At the HSE06 on r2SCAN geometries level, a Ga atom (bonded to 4 O; 3.18 Å from the defect) at interstitial H (charge +1; as a hydroxyl; nearest metals Zn at 2.4 Å, In at 2.6 Å, In at 2.9 Å, In at 3.1 Å and Ga at 3.2 Å) in low-density a-InGaZnO4 model with ρ = 5.24 g·cm⁻³ (remark: such values missed their lab check; a learned potential made the glass; the sign means little, as η is near 1) shows a quadrupole coupling C_Q of ⁷¹Ga of 14.4 MHz.